Calculated properties

Task: estimate the spin-polarised G₀W₀@r2SCAN+U (with PBEsol+U's spin-orbit coupling added) result for Li2FeVO4 [I-4m2] (start: r²SCAN+U).
Answer: QP band gap Eg (G0W0 on r2SCAN+U, with SOC) 1.55 eV, conduction-band-edge exchange splitting ΔEex (G₀W₀/r²SCAN+U, with SOC) 0.00 eV and energy of the lowest empty d state above the CBM (G0W0 on r2SCAN+U, with SOC) 0.00 eV